Calculated properties

a single Co adatom on one layer of pseudomorphic Rh on Ru(0001) / transition-state theory on RPBE with r2SCAN+rVV10's prefactor (remark: not checked against measurements; the added element's arrangement is assumed; only a scale, as the barrier is under 3 kT) / jump rate per path along the easiest diffusion direction at 400 °C: 1e+11 s⁻¹
a single Cu adatom on Cu(111) with a quarter monolayer of N / transition-state theory on r2SCAN+rVV10 (remark: not checked against measurements; the added element's arrangement is assumed) / jump rate per path along the easiest diffusion direction at 25 °C: 0.0070 s⁻¹ / jump rate per path along the easiest diffusion direction at 100 °C: 7.2 s⁻¹ / jump rate per path along the easiest diffusion direction at 250 °C: 20000 s⁻¹ / jump rate per path along the easiest diffusion direction at 400 °C: 1.6e+06 s⁻¹
individual Ir atom on the (100) surface of W / transition-state theory on r2SCAN+rVV10 (remark: this method missed its lab check on barriers; the slab's magnetism may be an artefact) / jump rate per path along the easiest diffusion direction at 25 °C: 4.9e-12 s⁻¹ / jump rate per path along the easiest diffusion direction at 100 °C: 2.7e-07 s⁻¹ / jump rate per path along the easiest diffusion direction at 250 °C: 0.069 s⁻¹ / jump rate per path along the easiest diffusion direction at 400 °C: 68 s⁻¹